Simulation summary

Formula, Theory, Remark, Result
individual Sn adatom at the Ti(0001) B-step with triangular microfacets, transition-state theory on PBEsol, "the same calculation in r2SCAN+rVV10 missed its lab check on barriers; the adatom is metastable, as it's lower once it enters or rearranges the surface; the prefactor is assumed, and may be tenfold off; only a scale, as the barrier is under 3 kT", exchange rate per path for step descent at 25 °C 1.1e+11 s⁻¹; exchange rate per path for step descent at 100 °C 1.9e+11 s⁻¹; exchange rate per path for step descent at 250 °C 3.7e+11 s⁻¹; exchange rate per path for step descent at 400 °C 5.3e+11 s⁻¹
individual Ni adatom at the Pd(111) B-step with triangular microfacets, transition-state theory on RPBE with PBEsol's prefactor, "the same calculation in r2SCAN+rVV10 missed its lab check on barriers; the slab's magnetism may be an artefact; the prefactor is assumed, and may be tenfold off", exchange rate per path for step descent at 25 °C 9.3e+08 s⁻¹; exchange rate per path for step descent at 100 °C 4.6e+09 s⁻¹; exchange rate per path for step descent at 250 °C 2.9e+10 s⁻¹; exchange rate per path for step descent at 400 °C 7.9e+10 s⁻¹
single Zn adatom at a densely packed step edge of V(110), transition-state theory on r2SCAN+rVV10 with PBEsol's prefactor, "this method missed its lab check on barriers; the program warned about an electronic state; the prefactor is assumed, and may be tenfold off", exchange rate per path for step descent at 25 °C 31000 s⁻¹; exchange rate per path for step descent at 100 °C 1.1e+06 s⁻¹; exchange rate per path for step descent at 250 °C 6e+07 s⁻¹; exchange rate per path for step descent at 400 °C 5.6e+08 s⁻¹
a single Zr adatom at an A step (with a square microfacet) of Rh(111), transition-state theory on PBEsol, "the same calculation in r2SCAN+rVV10 missed its lab check on barriers; the prefactor is assumed, and may be tenfold off", exchange rate per path for step descent at 25 °C 270000 s⁻¹; exchange rate per path for step descent at 100 °C 6.7e+06 s⁻¹; exchange rate per path for step descent at 250 °C 2.6e+08 s⁻¹; exchange rate per path for step descent at 400 °C 2e+09 s⁻¹
individual Zn adatom at the Au(111) B-step with triangular microfacets, transition-state theory on r2SCAN+rVV10, "this method missed its lab check on barriers; the prefactor is assumed, and may be tenfold off", exchange rate per path for step descent at 25 °C 2.9e+10 s⁻¹; exchange rate per path for step descent at 100 °C 6.7e+10 s⁻¹
"single molybdenum adatom at an A-type step, with its square microfacet, on Mg(0001)", transition-state theory on PBEsol with r2SCAN+rVV10's prefactor, "the same calculation in r2SCAN+rVV10 missed its lab check on barriers; the adatom is metastable, as it's lower once it enters or rearranges the surface; the prefactor is assumed, and may be tenfold off; only a scale, as the barrier is under 3 kT", exchange rate per path for step descent at 25 °C 2.4e+12 s⁻¹; exchange rate per path for step descent at 100 °C 2.4e+12 s⁻¹; exchange rate per path for step descent at 250 °C 2.4e+12 s⁻¹; exchange rate per path for step descent at 400 °C 2.4e+12 s⁻¹
"single niobium adatom at an A-type step, with its square microfacet, on Al(111)", transition-state theory on RPBE with r2SCAN+rVV10's prefactor, "the same calculation in r2SCAN+rVV10 missed its lab check on barriers; the adatom is metastable, as it's lower once it enters or rearranges the surface; functionals disagree on its spin; the prefactor is assumed, and may be tenfold off; only a scale, as the barrier is under 3 kT", exchange rate per path for step descent at 25 °C 3.9e+11 s⁻¹; exchange rate per path for step descent at 100 °C 5.6e+11 s⁻¹; exchange rate per path for step descent at 250 °C 8.5e+11 s⁻¹; exchange rate per path for step descent at 400 °C 1.1e+12 s⁻¹
"single palladium adatom at an A-type step, with its square microfacet, on Cu(111)", transition-state theory on RPBE with r2SCAN+rVV10's prefactor, "the same calculation in r2SCAN+rVV10 missed its lab check on barriers; the prefactor is assumed, and may be tenfold off", exchange rate per path for step descent at 25 °C 4.5e+07 s⁻¹; exchange rate per path for step descent at 100 °C 3.8e+08 s⁻¹; exchange rate per path for step descent at 250 °C 4.3e+09 s⁻¹; exchange rate per path for step descent at 400 °C 1.7e+10 s⁻¹